Computed values

Sr₂HfFeO₆ [Fm-3m, no. 225], spins ferromagnetic by GGA-PBE -> largest spin moment on one atom 1.592 μB
hexagonal-diamond germanium, started as lonsdaleite by GFN1-xTB (tight binding) -> elastic Debye temperature 287.2 K [experimental value: Ge (Fd-3m): Debye temperature = 374 K (pure)]
nickelous oxide [R-3m], +1% uniaxial strain along [11-20] by rigid-ion Morse (force field) -> energy relative to the unstrained cell 0.815 meV/atom, uniaxial stress, positive in tension 2.819 GPa
MoNbSnSe<sub>6</sub> [P3m1], at 8 GPa by SCAN -> calculated band gap 0.00 eV
rutile GeO2 [P42/mnm] by GGA-PBE -> density 5.938 g/cm³, mean distance to the nearest neighbour 1.901 Å, lattice constant a 4.486 Å, lattice constant c 2.908 Å, shortest distance from Ge to another atom 1.901 Å [experimental value: density = 6.239 g/cm³ (α, tetragonal, 293 K), a = 4.403, c = 2.866 Å (rutile)]
PtRu<sub>7</sub> [P4/mmm] by vdW-DF -> magnetic moment 0.33 μB/atom
SiGe<sub>2</sub>N<sub>4</sub> [P2<sub>1</sub>/m] by GGA-PBEsol -> lattice constant a 7.913 Å, lattice constant b 3.035 Å, lattice constant c 7.944 Å, density 4.588 g/cm³, mean distance to the nearest neighbour 1.784 Å, β of the conventional cell 119.5 °
6H-ZnS [P63mc], started as P63mc (form 1) by DFT-LDA -> elastic constant C33 151.6 GPa, elastic constant C44 30.13 GPa
AgAu<sub>2</sub> [P6<sub>3</sub>/mmc] by r2SCAN+D3(BJ) -> density of states within about 0.2 eV of the Fermi level 0.236 states/eV per atom
InB<sub>2</sub>N<sub>2</sub>P [Cm] by DFT-LDA -> hole mass (harmonic mean over directions) 1.025 m_e
Ni<sub>3</sub>IrSi<sub>4</sub> [Pm], -1% biaxial strain in the (100) plane by GGA-PBE -> volume 12.8 Å³/atom
ScSb<sub>3</sub>SeTe<sub>5</sub>, 2D form by HSEsol (remark: doubtful) -> electron affinity 4.37 eV
AlN [F-43m] by PBE+D3(BJ) -> Poisson's ratio (Hill average) 0.247, Vickers hardness (empirical estimate) 17.93 GPa, longitudinal speed of sound in a polycrystal 10.44 km/s, transverse speed of sound in a polycrystal 6.052 km/s, elastic Debye temperature 913.3 K [experimental value: AlN (P63mc): Poisson's ratio = 0.24 (ceramic, 298 K, hot-pressed), Vickers hardness = 1225 kgf/mm², or 12.01 GPa (298 K), longitudinal speed of sound = 10570 m/s, or 10.57 km/s, transverse speed of sound = 6280 m/s (ceramic); AlN (wurtzite, P63mc): Debye temperature = 1150 K]
tetradymite-type Sb<sub>2</sub>SeTe<sub>2</sub>, -1.6% biaxial strain in the (0001) plane by PET-OMAD-S+D3(BJ) (machine-learned potential) -> lowest optical phonon at the zone centre (negative if imaginary) 51.90 cm⁻¹
Zr<sub>2</sub>Cd<sub>2</sub>P<sub>3</sub>Cl<sub>3</sub> [C2/m], +3% uniaxial strain along [001] by DFT-LDA -> calculated band gap 0.54 eV
carborundum [P-6m2] by r2SCAN+D3(BJ) -> formation energy 1.07 eV/atom [experimental value: SiC (phase not stated): formation enthalpy = -65.3 kJ/mol (298 K, marked uncertain)]